{"formula": "triclinic In4Al7GeP12", "sg": "P1", "case": "closely spaced impurity pair", "xc": "r2SCANh", "theoretical largest Eg near the Fermi energy [eV]": 1.223, "theoretical electronic gap between occupied and empty levels [eV]": 0.800}
{"formula": "HgZn5Se2Te4", "sg": "P3", "case": "Bi substituting for Se (next to 4 Zn), 16.7% Bi", "xc": "r²SCAN", "theoretical largest Eg near the Fermi energy [eV]": 0.919, "theoretical electronic gap between occupied and empty levels [eV]": 0.000}
{"formula": "monoclinic cobalt pyrophosphate (Co2P2O7)", "sg": "P21/c", "case": "(010) slab, 14.5 Å thick film", "xc": "HISS", "remark": "not the ground state", "CBM depth below vacuum [eV]": 2.69}
{"formula": "orthorhombic InGaS3", "sg": "Cmc21", "case": "two-dimensional (2D) nanosheet, 2L", "xc": "r2SCAN+D3(BJ)", "energy of cleavage [J m-2]": 0.29}
{"formula": "Au3InBiSb", "sg": "Amm2", "xc": "PET-OMat-S (machine-learned potential)", "ΔHf [eV/atom]": -0.12}
{"formula": "Pt16BiSb", "sg": "C2/m", "xc": "AM05", "density of electronic states g(E) within roughly 0.4 eV on either side of the Fermi level [states/eV per atom]": 1.006}
{"formula": "cubic CoCuAl2", "sg": "Fm-3m", "xc": "LDA", "density of electronic states g(E) within roughly 0.4 eV on either side of the Fermi level [states/eV per atom]": 0.515}
{"formula": "MnFe3Pt4Ni8", "sg": "Pmm2", "xc": "WC", "density of electronic states g(E) within roughly 0.4 eV on either side of the Fermi level [states/eV per atom]": 0.839, "DOS spin polarization near EF [%]": -39.64, "largest atomic spin magnetic moment [Bohr magnetons]": 3.294}
{"formula": "Pd2SeS3", "sg": "P21", "case": "(100) surface, 17.3 Å film", "xc": "HSE06", "IP [eV]": 5.77}
{"formula": "monoclinic Sb2AsS2", "sg": "C2/m", "case": "Zn substituting for S (Zn(S)) (3-fold site), doped with 8.33% zinc", "xc": "r2SCAN+rVV10", "theoretical largest Eg near the Fermi energy [eV]": 0.295, "theoretical electronic gap between occupied and empty levels [eV]": 0.295}
{"formula": "BaCa3Pd", "sg": "I4mm", "xc": "HSE06", "theoretical Eg [eV]": 0.00}
{"formula": "Pd2AsTe", "sg": "P-6m2", "case": "(11-20) surface, 6.0 Å film", "xc": "HSEsol", "density of electronic states g(E) within roughly 0.2 eV on either side of the Fermi level [states/eV per atom]": 0.375}
{"formula": "monoclinic NaAuSe2(010)", "sg": "P21/c", "case": "4.2 Å thick film", "xc": "vdW-DF-cx", "IP [eV]": 4.62}
{"formula": "monoclinic Ca2W2N5(110)", "sg": "C2/m", "case": "14.0 Å thick film", "xc": "PBEsol", "IP [eV]": 1.94}
{"formula": "ZrNbTaAu2", "sg": "Cmcm", "xc": "PBEsol", "theoretical Eg [eV]": 0.00}
{"formula": "monoclinic Ca4IrCu", "sg": "C2/c", "xc": "r2SCAN+SOC", "density of electronic states g(E) within roughly 0.4 eV on either side of the Fermi level [states/eV per atom]": 0.522}
{"formula": "hexagonal Al2C(11-20)", "sg": "P63/mmc", "case": "9.3 Å thick film", "xc": "HSE06", "theoretical lowest direct bandgap [eV]": 0.533}
{"formula": "tetragonal Nb5Te4", "sg": "I4/m", "case": "Lu substituting for Nb (Lu(Nb)) (7-fold site), 1 out of 15", "xc": "HISS", "remark": "doubtful: the cells may differ in a second way, such as a distortion that only some of them made, so their differences needn't come from the stated change", "density of electronic states g(E) within roughly 0.4 eV on either side of the Fermi level [states/eV per atom]": 0.266}
{"formula": "tetragonal MoRh4(110)", "sg": "I4/m", "case": "4.3 Å thick film", "xc": "HSE06", "theoretical Eg [eV]": 0.00}
{"formula": "Ni3Cu", "sg": "Imm2", "case": "(100) surface, 7.4 Å film", "xc": "HSE06", "magnetic moment per atom [Bohr magnetons per atom]": 0.58}
{"formula": "orthorhombic Mo5Sn", "sg": "Cmmm", "xc": "mBEEF", "theoretical Eg [eV]": 0.00}
{"formula": "monoclinic In4GaAl2N7", "sg": "Cm", "case": "neutral vacancy on the In sublattice (V(In)) (site 4 of 4), 28-atom supercell, referenced to the pure elements", "xc": "MS-PBEl", "remark": "doubtful: it includes the strain energy of another functional's geometry", "E_f [eV]": 5.07}
{"formula": "monoclinic Pt7Ag5", "sg": "P2/m", "xc": "BLYP", "remark": "doubtful: it includes the strain energy of another functional's geometry", "ΔHf [eV/atom]": 0.09}
{"formula": "rhombohedral BaAuZnIn(11-20)", "sg": "R3m", "case": "6.8 Å thick film", "xc": "r²SCAN", "average nearest-neighbor distance [angstrom]": 2.835, "slab thickness d between the centres of the outermost atoms [angstrom]": 5.230, "shortest nearest-neighbor distance [angstrom]": 2.578}